rev-vdW-DF2 gives the band of the C-H stretch of CH bonded to two C and Ru (5 modes per cell) at the reacting site before the step O-Ru(C5H5)* + H2O → O-Ru(OH)* + CpH (earlier: RuCp2 binds at O-H and loses Cp as CpH) on α-cristobalite SiO2(101) with 4.9 single silanols per nm² (1.6 nm² cell) a mean length of the bonds involved in the stretch of 1.090 Å.